Task: estimate the r²SCAN result for Fe3O2(O2)3 (R-3m, no. 166).
Answer: volumetric mass density 4.22 g/cm3, signed distance to the hull of all other phases (positive above) 312 meV per atom, cohesive energy 4.19 eV/atom and D(E_F) 0.21 per eV per atom

Task: estimate the r²SCAN result for Pt2Be2In (I4/mmm, no. 139).
Answer: volumetric mass density 12.06 g/cm3, cohesive energy 4.61 eV/atom and D(E_F) 0.263 per eV per atom

Q: What does r2SCAN+D4 give for Pt3Te4 (P-3m1, no. 164)?
A: The volumetric mass density is 11.31 g/cm3, the signed distance to the hull of all other phases (positive above) is 142 meV per atom and the D(E_F) is 0.44 per eV per atom.

Task: estimate the revTPSS result for perovskite CaNiH3.
Answer: volumetric mass density 3.90 g/cm3 and D(E_F) 0.18 per eV per atom

Q: What does r2SCAN+rVV10 give for ScTiH4 (R-3m, no. 166)?
A: The volumetric mass density is 3.38 g/cm3, the cohesive energy is 3.73 eV/atom and the D(E_F) is 0.33 per eV per atom.

Task: estimate the r2SCAN+rVV10 result for CsZnPbSb (I4/mmm).
Answer: volumetric mass density 6.14 g/cm3, cohesive energy 2.35 eV/atom and D(E_F) 0.286 per eV per atom

Task: estimate the r²SCAN result for ordered Sn0.75Ge0.25 (P2/c, no. 13).
Answer: volumetric mass density 5.39 g/cm3 and signed distance to the hull of all other phases (positive above) 48 meV per atom

Task: estimate the GGA-PBEsol result for Sc2BC2 (I4/mmm, no. 139).
Answer: volumetric mass density 3.59 g/cm3, signed distance to the hull of all other phases (positive above) 29 meV per atom and D(E_F) 0.36 per eV per atom

Q: What does r2SCAN+rVV10 give for ordered GaSb0.75As0.25 (P-43m, no. 215)?
A: The volumetric mass density is 5.55 g/cm3, the signed distance to the hull of all other phases (positive above) is 24 meV per atom and the cohesive energy is 3.19 eV/atom.

Task: estimate the r2SCAN+D4 result for monoclinic VTe2.
Answer: volumetric mass density 6.47 g/cm3, signed distance to the hull of all other phases (positive above) 94 meV per atom and D(E_F) 0.53 per eV per atom

Task: estimate the r²SCAN result for Na4CdTl3 (P-4m2, no. 115).
Answer: volumetric mass density 6.68 g/cm3, signed distance to the hull of all other phases (positive above) -11 meV per atom, cohesive energy 1.63 eV/atom and D(E_F) 0.25 per eV per atom

Task: estimate the r²SCAN result for NaYMgTeSe2 (R3m, no. 160).
Answer: volumetric mass density 4.18 g/cm3, signed distance to the hull of all other phases (positive above) 37 meV per atom and cohesive energy 4.03 eV/atom

Task: estimate the r2SCAN+rVV10 result for Cu2Ge3As2Te2 (Imm2).
Answer: volumetric mass density 5.80 g/cm3, signed distance to the hull of all other phases (positive above) 15 meV per atom, cohesive energy 3.57 eV/atom and D(E_F) 0.12 per eV per atom

Task: estimate the r²SCAN result for LiSc2MgTi2B12 (P6mm, no. 183).
Answer: volumetric mass density 3.46 g/cm3, cohesive energy 5.97 eV/atom and D(E_F) 0.23 per eV per atom

Task: estimate the r²SCAN result for Cs2Au3 (Immm, no. 71).
Answer: volumetric mass density 8.98 g/cm3, signed distance to the hull of all other phases (positive above) -2 meV per atom, cohesive energy 2.65 eV/atom and D(E_F) 0.20 per eV per atom

Task: estimate the r²SCAN result for tetragonal Mo2N.
Answer: volumetric mass density 9.53 g/cm3, cohesive energy 5.67 eV/atom and D(E_F) 0.68 per eV per atom
In experiments on it, the density is 9.3 g/cm³ (β, tetragonal).

Q: What does r2SCAN+rVV10 give for Pd4Cu2AgH3 (I4mm, no. 107)?
A: The volumetric mass density is 10.23 g/cm3, the signed distance to the hull of all other phases (positive above) is 37 meV per atom, the cohesive energy is 3.69 eV/atom and the D(E_F) is 0.21 per eV per atom.

Q: What does r2SCAN+rVV10 give for ScGeSe3 (R-3)?
A: The volumetric mass density is 4.74 g/cm3, the signed distance to the hull of all other phases (positive above) is 12 meV per atom and the cohesive energy is 4.39 eV/atom.

Task: estimate the r2SCAN+rVV10 result for GaGe2AsTe6 (R3, no. 146).
Answer: volumetric mass density 5.92 g/cm3, signed distance to the hull of all other phases (positive above) 33 meV per atom and cohesive energy 3.02 eV/atom

Q: What does r²SCAN give for MoRe3Os4 (P-6m2, no. 187)?
A: The volumetric mass density is 20.35 g/cm3, the signed distance to the hull of all other phases (positive above) is 41 meV per atom, the cohesive energy is 7.64 eV/atom and the D(E_F) is 0.66 per eV per atom.

Task: estimate the r²SCAN result for Mg2Hf3Ge3 (P6_3/mcm, no. 193).
Answer: volumetric mass density 8.95 g/cm3, signed distance to the hull of all other phases (positive above) 145 meV per atom, cohesive energy 4.73 eV/atom and D(E_F) 0.55 per eV per atom

Task: estimate the r²SCAN result for Zn2GaTaN4 (I-4, no. 82).
Answer: volumetric mass density 7.41 g/cm3, signed distance to the hull of all other phases (positive above) 9 meV per atom and cohesive energy 4.76 eV/atom

Q: What does r2SCAN+rVV10 give for Al7Sb9 (R3m)?
A: The volumetric mass density is 4.51 g/cm3 and the cohesive energy is 3.31 eV/atom.

Task: estimate the r2SCAN+rVV10 result for HgZn2 (Cmcm, no. 63).
Answer: volumetric mass density 10.49 g/cm3, signed distance to the hull of all other phases (positive above) 81 meV per atom, cohesive energy 1.29 eV/atom and D(E_F) 0.20 per eV per atom

Q: What does r2SCAN+rVV10 give for BaSrAuAs (F-43m)?
A: The volumetric mass density is 7.08 g/cm3, the signed distance to the hull of all other phases (positive above) is 44 meV per atom and the cohesive energy is 3.86 eV/atom.

Task: estimate the r²SCAN result for Pa4Ru7As6 (Im-3m).
Answer: volumetric mass density 11.89 g/cm3, signed distance to the hull of all other phases (positive above) -82 meV per atom, cohesive energy 5.91 eV/atom and D(E_F) 0.66 per eV per atom

Task: estimate the r2SCAN+rVV10 result for Na2CdBr4 (Cmmm, no. 65).
Answer: volumetric mass density 4.01 g/cm3, signed distance to the hull of all other phases (positive above) 5 meV per atom and cohesive energy 2.83 eV/atom

Q: What does r²SCAN give for NbSiB (Cmcm, no. 63)?
A: The volumetric mass density is 6.18 g/cm3, the signed distance to the hull of all other phases (positive above) is 39 meV per atom and the D(E_F) is 0.23 per eV per atom.

Task: estimate the r²SCAN result for InI (Fm-3m, no. 225).
Answer: volumetric mass density 4.73 g/cm3, signed distance to the hull of all other phases (positive above) 37 meV per atom and cohesive energy 2.33 eV/atom
Measurements on InI (Cmcm) find a density of 5.32 g/cm³ and a cohesive energy of 2.35 eV per atom.

Q: What does r2SCAN+rVV10 give for AgScSe2 (R3m)?
A: The volumetric mass density is 5.51 g/cm3, the signed distance to the hull of all other phases (positive above) is 25 meV per atom and the cohesive energy is 4.46 eV/atom.
In the lab, AgScSe2 (orthorhombic, AgErSe2 type, P212121) shows a density of 5.33 g/cm³ (X-ray density).

Q: What does r²SCAN give for Hf2FeCo (Fm-3m)?
A: The volumetric mass density is 12.49 g/cm3, the signed distance to the hull of all other phases (positive above) is 24 meV per atom, the cohesive energy is 5.81 eV/atom and the D(E_F) is 0.43 per eV per atom.

Q: What does r2SCAN+rVV10 give for RbInAs4 (C2, no. 5)?
A: The volumetric mass density is 4.51 g/cm3, the signed distance to the hull of all other phases (positive above) is 26 meV per atom and the cohesive energy is 2.97 eV/atom.